First-principles data

Crystal & System & Method & Remark & Oxygen-carbon distance in the activated complex (bond being broken) [Å] & Imaginary frequency of the transition state (magnitude, rigid slab) [1/cm] & q_ads(TS), net Bader charge [e] & ZPE correction to the forward barrier [eV] \\
\hline
reaction CO2* → CO* + O* on Ni-terminated δ-Ni2Si(100) (axes b < a < c) precovered with 5.7 CO per nm² & in-plane cell area 1.05 nm² & rev-vdW-DF2 & the layer rearranges into a higher form than its reference, and a lower one may exist & 1.67 & 439 & -1.22 & -0.07 \\
transfer of one oxygen atom from HCOOH* to the surface, leaving CHOH*, on Mo(110) initially covered with 2.3 EtCp groups/nm² & in-plane cell area 1.75 nm² & rev-vdW-DF2 & - & 1.91 & 471 & -1.31 & -0.06 \\
formation of surface-bound C6H6 and O from adsorbed cyclo[CH(O)CHCHCHCHCH] on Ir(100) & - & rev-vdW-DF2 & - & 1.92 & 367 & -0.69 & -0.04 \\